crystal  space group  case  theory  remark  result  lab value
MgCd<sub>5</sub>Te<sub>6</sub>  C222  -  HSE  -  theoretical lowest direct band-gap energy E<sub>dir</sub> 1.798 eV  -
h-MgO  P6<sub>3</sub>/mmc  -  GGA-PBEsol  -  theoretical lowest direct band-gap energy E<sub>dir</sub> 3.285 eV  MgO (rocksalt, Fm-3m): band gap 7.77 eV (300 K)
Cu<sub>2</sub>GaAlO<sub>2</sub>Se<sub>2</sub>  C2  -  r²SCAN  -  ΔH<sub>f</sub> -1.07 eV/atom  -
BaHfBi<sub>2</sub>  R-3m  (0001) in-plane biaxial strain of +1%  MS-PBEl  -  V/N 34.2 Å³/atom  -
BaZn  P4/mmm  in the BaMg lattice  r2SCAN+D4  -  density of electronic states g(E) within roughly 0.2 eV on either side of the Fermi level 0.853 states/eV per atom; average band velocity magnitude at E<sub>F</sub> 5.490 10⁵ m/s  -
Hf<sub>2</sub>SnN  R3m  -  r2SCAN+D3(BJ)  -  V/N 16.4 Å³/atom  -
ZnAlSiN3  P21  -  r2SCAN+rVV10  -  reciprocal of the direction-averaged inverse hole effective mass 1.170 m0  -
BeCd2ZnS4  R3m  +1.2% uniaxial strain along [11-20]  PET-OMAD-S+D3(BJ) (machine-learned potential)  -  E<sub>strained</sub> − E<sub>unstrained</sub> 0.525 meV per atom; uniaxial stress σ (positive in tension) 0.717 GPa  -
LaIrAl<sub>3</sub>  I4mm  in the LaIrGa<sub>3</sub> lattice  SevenNet-0 (machine-learned potential)  without LO-TO splitting  highest-frequency Γ mode without LO–TO splitting 320 1/cm  -
PtZn2In  I-4m2  on the lattice of PtAu2In  HSEsol+SOC  -  theoretical band gap 0.00 eV  -
ZrTe<sub>2</sub>  R-3m  -  r2SCAN+rVV10  -  V/N 32.1 Å³/atom  -
KLaTi<sub>2</sub>O<sub>6</sub>  C2/m  -  SCAN  doubtful  reciprocal of the direction-averaged inverse hole effective mass 1.442 m0  -